DFT results

When Zn₅SeTe₄ [I-4m2, tetragonal] is calculated with DFT (PBEsol), the ΔEf is -0.44 eV atom⁻¹.
We ran OFR2 on ZrHfN [P2/m, monoclinic] and found that its V/N is 15.7 Å3/atom.
When the (101) facet of Ga₃Ni₂Mn [P4/mmm, tetragonal] (10.5 Å film) is calculated with DFT (PBEsol), the N(E) within ~0.2 eV of EF is 0.538 states/eV per atom, the spin polarization P close to the Fermi level is -5.40 % and the largest on-site spin moment is 2.395 Bohr magnetons.
We ran r2SCAN meta-GGA on MnPt6Zn5 [Cmmm] (remark: not the ground state) and found that its magnetization M is 0.37 μB per atom.
We ran r2SCAN meta-GGA on a neutral boron-on-nickel antisite (B_Ni) (12-fold site) in Ni₂₀Fe₃B₆ [Fm-3m, cubic] (29-atom cell) and found that its N(E) within ~0.4 eV of EF is 0.648 states/eV per atom, its spin polarization P close to the Fermi level is -31.04 %, its M_tot per cell is 14.47 Bohr magnetons and its largest on-site spin moment is 3.385 Bohr magnetons.
We ran HSE06 hybrid DFT on a neutral missing aluminum atom (v_Al) (site 1 of 2) in AlInScN₃ [P3m1, trigonal] (36-atom cell) and found that its calculated largest spacing between adjacent energy levels near the Fermi level is 1.584 eV, its M_tot per cell is 1 Bohr magnetons and its largest on-site spin moment is 0.389 Bohr magnetons.
When a europium atom occupying a calcium lattice site (Eu_Ca) in Zn₃RuCa₂ [R-3m, rhombohedral] (1 in 8) is calculated with r2SCAN meta-GGA, the N(E) within ~0.4 eV of EF is 0.612 states/eV per atom, the spin polarization P close to the Fermi level is 22.19 %, the M_tot per cell is 7.238 Bohr magnetons and the largest on-site spin moment is 6.864 Bohr magnetons.
When a neutral missing silver atom (v_Ag) in SnAg₄Se₅ [I4/m, tetragonal] (40-atom cell, from the pure elements) is calculated with MACE-MPA-0 (machine-learned potential), the formation energy E_f is 0.52 eV.
When a gold atom occupying an yttrium lattice site (Au_Y) (site 2 of 4) in Y₄Ba₃O₉ [R3, rhombohedral] (1 in 8) is calculated with vdW-DF-C09 (remark: doubtful: the cell's symmetry or starting geometry may have kept it from a lower structure), the M_tot per cell is 2 Bohr magnetons and the largest on-site spin moment is 0.671 Bohr magnetons.
When a zirconium atom occupying a titanium lattice site (Zr_Ti) (next to 4 Co, 4 Mo and 6 Ti) in Co₃MoTi₄ [P4/mmm, tetragonal] (1 in 16) is calculated with PET-MAD-S 1.6 (machine-learned potential), the substitution energy E_sub is 0.63 eV.
We ran HSE12 on Sc₄AsSb₃ [Cmmm, orthorhombic] and found that its N(E) within ~0.4 eV of EF is 0.103 states/eV per atom.
We ran r²SCAN+rVV10 on a germanium atom occupying a nitrogen lattice site (Ge_N) (next to 3 Zr) in Zr₃Si₃N₈ [R3, rhombohedral] (1 in 16) and found that its M_tot per cell is 1 Bohr magnetons and its largest on-site spin moment is 0.109 Bohr magnetons.
When Ga₃NiBa [I4mm, tetragonal] is calculated with HSE06 hybrid DFT (remark: doubtful: it includes the strain energy of another functional's geometry), the ΔEf is -0.38 eV atom⁻¹.
When FeZr₃ [P4/mmm, tetragonal] is calculated with MS-B86bl, the magnetization M is 0.21 μB per atom.
When Ga-III is calculated with PBEsol+D3, the N(E) within ~0.2 eV of EF is 0.353 states/eV per atom and the average Fermi velocity is 17.44 10⁵ m/s.
We ran r²SCAN0 on Al substituting for Ga in In5Ga3As8 [R3] (1 in 6) (remark: doubtful: the k-mesh, or the interpolation on it, may be too coarse) and found that its calculated largest spacing between adjacent energy levels near the Fermi level is 0.918 eV and its calculated gap between the highest occupied and lowest unoccupied levels is 0.918 eV.